{"formula": "parallel-plate capacitor of wurtzite-type Al0.67Sc0.33N(0001) with both Pt(111) plates grounded", "case": "8 cation planes thick, ordered alloy with zigzag chains of the rarer cation, fcc Pt strained to fit the film, abrupt single-domain model, with 1/3 N added for each outermost cation at its top interface, polarized toward the top interface", "xc": "r2SCAN+rVV10", "remark": "not checked against measurements", "shift of the top interface's electron barrier from the stoichiometric interface's [eV]": -0.04}
{"formula": "gaseous SiMeBr3", "case": "name: tribromo(methyl)silane", "xc": "ωB97M-V without VV10//ωB97X-D3(BJ)", "dipole moment [D]": 1.78}
{"formula": "InGaZnO4 in the amorphous phase", "case": "In atom (neighbours O at 2.01, 2.10 and 2.15 Å; H at 1.78 Å; nearest metal Ga at 3.17 Å; 1.78 Å from the defect) at an O vacancy holding two H (charge 0; as two H on metals; the missing O was bonded to 3 In and 1 Zn; nearest metals In at 2.1 Å, In at 2.3 Å, Zn at 2.3 Å, In at 2.4 Å and Zn at 2.9 Å)", "xc": "LAK ΔSCF on r2SCAN geometries", "remark": "not checked against measurements; a learned potential made the glass; includes a lasting rearrangement of the glass", "core-level In 3d binding-energy shift (relative to its element's mean in the defect-free film) [eV]": 0.11}
{"formula": "wz-ZnO:Na,Ga with 16.7% Na and 16.7% Ga as percentages of all cation sites", "case": "unstressed single-domain crystal, disorder represented by a single Zn32Na8Ga8O48 quasirandom cell", "xc": "HSE06 hybrid DFT", "remark": "the same calculation in r2SCAN+rVV10 missed its lab check", "piezoelectric constant d33 [pm/V]": 11.1, "piezoelectric constant d31 [pm/V]": -5.2, "piezoelectric constant d15 [pm/V]": -9.4, "piezoelectric constant d33,f of a clamped film (along c) [pm/V]": 6.08}
{"formula": "the aqueous cleavage of the Si-Si bond of SiH(OH)-Si on an edge of a ten-atom cage cut from silicon and capped with H, as on a (100) face (a cluster model of silicon) by HF", "case": "3 further explicit waters, etchant at 1 mol/L, associative path", "xc": "LC-ωPBE-D3(BJ)/SMD//B3LYP-D4", "remark": "this method missed its lab check; in ωB97M-V/SMD it lies below a neighboring minimum, so is no barrier from that side", "Gibbs energy of the first transition state relative to the separated reactants (Si-F forms and 2 H transfers, 25 °C) [kJ/mol]": 57.7}
{"formula": "clean W(110) surface", "case": "reaction Hf(NMe2)4 → C8H23HfN4* + H* (by C-H scission; Hf(NMe2)4 = tetrakis(dimethylamido)hafnium) at a full inhibitor layer of pyridine (bound by pyridine → C5H4N* + ½ H2; 4.7 per nm²), at a gas pressure of 10 Pa, in a 1.48 nm² simulation cell", "xc": "transition-state theory on optB88-vdW//r2SCAN+rVV10", "remark": "not checked against measurements; the inhibitors move aside, over an unknown barrier; with estimated vibrations", "Arrhenius activation energy of the reaction from the adsorbed state (250 °C) [eV]": 2.19, "log10 of the rate constant of the reaction from the adsorbed state in s⁻¹ (250 °C)": -12.6, "log10 of the reverse rate constant in s⁻¹ (250 °C)": 4.3, "log10 of the reaction probability per collision (250 °C)": -24.6}
{"formula": "gaseous Ge(NH2)", "case": "name: amidogermanium", "xc": "ωB97M-V//ωB97X-D3(BJ)", "change in the cation's energy on relaxing from the neutral's geometry [eV]": -0.05}
{"formula": "gas-phase dissociative electron attachment e⁻ + MoO2EtCl → Mo(O)EtCl + O⁻", "xc": "PBE0-D3(BJ)//ωB97X-D3(BJ)", "remark": "not checked against measurements; a ground state's spin is unsure", "thermochemical threshold energy at 0 K [eV]": 4.98}
{"formula": "(2×1)-reconstructed Si(100) surface with one Si–OH and one Si–H per dimer, all Si–OH on the same side of the row", "case": "C atom (in C7H6O; bonded to H and 2 C; one of 5 alike) of reacted benzaldehyde (inserted into a surface Si-Si bond), coverage 0.85 × 10¹⁴ cm⁻²", "xc": "r2SCAN on r2SCAN+rVV10 geometries", "remark": "other products may be lower", "Bader charge of C (ground state) [e]": -0.06, "Bader charge of C (with the core hole, counting its charge) [e]": -1.25, "adsorbate's gain of Bader electrons with the core hole (which overstates the charge transfer)": 0.15, "range of the initial-state C 1s shifts over the like atoms (highest less lowest) [eV]": 0.17}
{"formula": "organosilicate glass (SiCOH) in porous form (methyl:Si = 2:3, cell formula Si27C18O45H54)", "case": "reaction Si-O + HBr → Si-Br + H-O of one molecule with one Si-O bond, attack on Si bonded to 3 O and 1 C, cleaving one 1.64 Å bond to O that bridges 2 Si at 128°, site chosen for low TS energy", "xc": "rev-vdW-DF2 on r2SCAN+rVV10 geometries", "remark": "not checked against measurements; the glass is a bond-switching model", "energy of the molecule beside the bond before it reacts (relative to the free gas and the empty glass) [eV]": -0.28}
{"formula": "Ge-substituted Pca2₁ ZrO2, 9.38% of cation sites", "case": "zero external stress, random alloy modelled by one Zr29Ge3O64 SQS", "xc": "HSE06 hybrid DFT", "remark": "not checked against measurements; the polar phase is strongly distorted", "lattice constant a [Å]": 5.322, "lattice constant b [Å]": 5.017, "lattice constant c [Å]": 5.064}
{"formula": "isolated neutral Xe–Ir diatomic system", "case": "lowest electronic state found, relative to the separated-atom limit", "xc": "scalar-relativistic r2SCAN", "remark": "not checked against measurements; lacks spin-orbit coupling, which matters here", "interaction energy (1.2 Å apart) [eV]": 138.8, "interaction energy (1.3 Å apart) [eV]": 89.96, "interaction energy (1.4 Å apart) [eV]": 58.11, "interaction energy (1.5 Å apart) [eV]": 37.53, "interaction energy (1.6 Å apart) [eV]": 24.14, "interaction energy (1.8 Å apart) [eV]": 9.718}
{"formula": "bare TiN(100)", "case": "bis(ethylcyclopentadienyl)ruthenium adsorbed on a full inhibitor layer of CF3COOH (bound by CF3COOH → C2O2F3* + ½ H2; 5.6 per nm²), 1.78 nm² cell, gas at 10 Pa", "xc": "transition-state theory on optB88-vdW//r2SCAN+rVV10", "remark": "not checked against measurements; with estimated vibrations", "log10 of the equilibrium fractional coverage by the intact molecule, ignoring reactions (250 °C)": -5.3}
{"formula": "surface reaction CH2CH_ads → CH2_ads + CH_ads on Mo5Si3(110), Si termination", "xc": "harmonic transition-state theory on RPBE//rev-vdW-DF2", "log10 of the forward rate constant in s⁻¹ (200 °C)": 3.3, "log10 of the forward rate constant in s⁻¹ (300 °C)": 5.0, "log10 of the forward rate constant in s⁻¹ (400 °C)": 6.2, "log10 of the backward rate constant in s⁻¹ (300 °C, per site at unit coverages)": 3.3}
{"formula": "θ-alumina", "case": "substitutional Mg on the Al site, lowest formation energy configuration for each q", "xc": "HSEsol", "remark": "the supercell may bias an open shell's anisotropy; not checked against measurements", "lowest principal value of the elastic dipole (positive if it expands the crystal) (charge +1, Fermi level at the valence band top) [eV]": 4.1, "middle principal value of the elastic dipole (positive if it expands the crystal) (charge +1, Fermi level at the valence band top) [eV]": 10.7, "highest principal value of the elastic dipole (positive if it expands the crystal) (charge +1, Fermi level at the valence band top) [eV]": 12.7}
{"formula": "one Ni atom on free-standing graphene with a single C vacancy under 6% biaxial tensile strain", "xc": "r2SCAN+rVV10", "remark": "this method missed its lab check; the saddle is unconfirmed", "energy relative to the free atom (at the transition state for passing through) [eV]": -6.67, "energy relative to bulk Ni (at the transition state for passing through) [eV]": -1.82, "energy relative to an adatom on the pristine sheet (at the transition state for passing through) [eV]": -4.77}